{"formula": "NiAgBi₄", "sg": "P4/mmm", "xc": "OFR2", "DOS near EF (about ±0.2 eV) [states/eV per atom]": 0.387}
{"formula": "BaPtP", "sg": "P6̄m2", "xc": "LDA", "DOS near EF (about ±0.2 eV) [states/eV per atom]": 0.613, "average Fermi velocity [10⁵ m/s]": 4.669}
{"formula": "RhAu₂Zn₄", "sg": "I4/mmm", "xc": "HSE06", "DOS near EF (about ±0.2 eV) [states/eV per atom]": 0.211}
{"formula": "Ti3Co2Ga3", "sg": "P-62m", "xc": "BLYP", "DOS near EF (about ±0.2 eV) [states/eV per atom]": 0.584}